DFT results

With r²SCAN, we obtain for a Bi atom occupying a Ta lattice site in Ta₂WVS₈ [P6̄m2, No. 187] (1 in every 6 substituted) (remark: doubtful: it includes the strain energy of another functional's geometry) a substitution energy of 5.46 eV.